DFT results

Q: What does vdW-DF-C09 give for Au3V [No. 221]?
A: The volume is 16.8 Å³ per atom.

Q: What does GAM give for Co3MoW [No. 9] (remark: doubtful: it includes the strain energy of another functional's geometry)?
A: The formation energy is 0.34 eV per atom.